{"compound": "RhPt3In", "space_group": "No. 63", "method": "MACE-MPA-0 (machine-learned potential)", "formation energy [eV atom⁻¹]": -0.2}
{"compound": "LaAgSb2(1 0 0)", "space_group": "No. 129", "system": "film thickness 6.6 Å", "method": "WC", "remark": "doubtful: it includes the strain energy of another functional's geometry", "E_surf [J/m2]": 1.0}